DFT results

r2SCAN+rVV10 predicts that ThNiIn (P-62m) has a total magnetic moment per atom of 0.00 Bohr magnetons per atom.
r2SCAN+rVV10 gives LiNb6Cl19 (Pmma) a total magnetic moment per atom of 0.00 Bohr magnetons per atom.
r2SCAN+rVV10 predicts that PN5S3F2 (R3m) has a total magnetic moment per atom of 0.00 Bohr magnetons per atom.
r2SCAN+U gives SnV2O6 (C2/m) a total magnetic moment per atom of 0.00 Bohr magnetons per atom.
r²SCAN gives MnPd5 (P-62m) a total magnetic moment per atom of 0.93 Bohr magnetons per atom.
r2SCAN+U+rVV10 predicts that ScVO3 (Ibca) (remark: the magnetic order is undecided) has a total magnetic moment per atom of 0.40 Bohr magnetons per atom.
r²SCAN predicts that Mg8Pt2Sn (C2/m) has a total magnetic moment per atom of 0.00 Bohr magnetons per atom.
r²SCAN gives YAl3Ge3 (R-3) a total magnetic moment per atom of 0.00 Bohr magnetons per atom.
r²SCAN predicts that Sc2NS (P6_3/mmc) has a total magnetic moment per atom of 0.00 Bohr magnetons per atom.
r2SCAN+U predicts that double perovskite NiMnIn2O6 has a total magnetic moment per atom of 0.50 Bohr magnetons per atom.
PBEsol predicts that TiCr2Ni9 (P4/mmm) has a total magnetic moment per atom of 0.37 Bohr magnetons per atom.
r²SCAN predicts that Co4Pt3 (I4/mmm) has a total magnetic moment per atom of 1.25 Bohr magnetons per atom.
r2SCAN+U predicts that MnPtF6 (R-3) has a total magnetic moment per atom of 0.00 Bohr magnetons per atom.
r2SCANh gives Cs2VF5 (Pnma) a total magnetic moment per atom of 0.00 Bohr magnetons per atom.
r2SCAN+U predicts that MgCrVO4 (Imma) has a total magnetic moment per atom of 0.14 Bohr magnetons per atom.
r2SCAN+rVV10 gives pyrite-type zinc diselenide (Pa-3) a total magnetic moment per atom of 0.00 Bohr magnetons per atom.